Calculated properties

With GGA-PBEsol, we obtain for Zr3Ti3C2N4 in Cm (ε = +3% along [010], all other strain components zero) a density of states within about 0.4 eV of the Fermi level of 0.345 states/eV per atom, an energy relative to the unstrained cell of 13.98 meV/atom and a uniaxial stress, positive in tension of 13.56 GPa.
With HSE03, we obtain for In4SeS3 in Pm (+2.4% shear strain between [001] and [010]) (remark: doubtful: the k-points may have missed a band edge, or a crossing of bands) a calculated band gap of 1.37 eV.
Calculations on normal spinel MnGa2O4 with PET-OMat-S (machine-learned potential) (remark: without LO-TO splitting) yield a highest zone-center phonon of 662 cm⁻¹.
With AM05, we obtain for Li8HfO6 in R-3 (+1.6% isotropic strain within the (0001) plane) a calculated smallest direct gap of 5.549 eV.
With PET-OMAD-S (machine-learned potential), we obtain for CdZnTe2 in P3m1 (+1.5% isotropic strain within the (0001) plane) an energy relative to the unstrained cell of 3.242 meV/atom and a mean in-plane stress, positive in tension of 1.112 GPa.
Calculations on SnGe2Si3N8 in C2 with LDA (remark: doubtful: it includes the strain energy of another functional's geometry) yield a formation energy of -0.73 eV per atom.
With GGA-PBEsol, we obtain for Bi2RuFeO6 in R3 (-1% biaxial strain in the (0001) plane) a volume of 12.1 Å³ per atom.
Calculations on HfNb3O8 in Pmm2 with GGA-PBE yield a formation energy of -2.62 eV per atom.